compound & symmetry & functional & result \\
\hline
TiTaFe4 & P-3m1 & r²SCAN & magnetisation μ$_{0M}$ 1.12 T; spin polarization at E$_F$ 32 % \\
barium platinum plutonium oxide BaPtPuO$_6$ & P$\bar{3}$1c & r²SCAN & magnetisation μ$_{0M}$ 0.16 T \\
ytterbium technetium oxide YbTc$_2$O$_8$ & P$\bar{3}$m1 & r2SCAN+rVV10 & magnetisation μ$_{0M}$ 0.001 T; spin polarization at E$_F$ -80 % \\
ScHfZr$_2$ intermetallic & R3m & r²SCAN & magnetisation μ$_{0M}$ 0.079 T; spin polarization at E$_F$ 3 % \\
V$_2$CoPd$_6$ intermetallic & Fmmm & r²SCAN & magnetisation μ$_{0M}$ 0.14 T; spin polarization at E$_F$ 57 % \\
cesium palladium protactinium selenide CsPdPaSe$_3$ & P2$_1$/m & r2SCAN+rVV10 & magnetisation μ$_{0M}$ 0.005 T; spin polarization at E$_F$ 72 % \\
iron rhodium boride FeRh$_{12}$B$_6$ & Im$\bar{3}$ & r²SCAN & magnetisation μ$_{0M}$ 0.41 T; spin polarization at E$_F$ -26 % \\
HfFeIr intermetallic & Imma & r²SCAN & magnetisation μ$_{0M}$ 0.65 T; spin polarization at E$_F$ -26 % \\
Ti$_{12}$CoZn$_3$ intermetallic & P4/mmm & r²SCAN & magnetisation μ$_{0M}$ 0.072 T; spin polarization at E$_F$ 5 % \\
barium nickel plutonium sulfide BaNiPuS$_3$ & Cmcm & r²SCAN & magnetisation μ$_{0M}$ 0.34 T; spin polarization at E$_F$ 100 % \\
Ni$_9$CuAl$_2$ intermetallic & P4/mmm & r²SCAN & magnetisation μ$_{0M}$ 0.34 T; spin polarization at E$_F$ -59 % \\
SrEuBr$_2$F$_2$ & P4mm & r2SCAN+rVV10 & magnetisation μ$_{0M}$ 0.64 T \\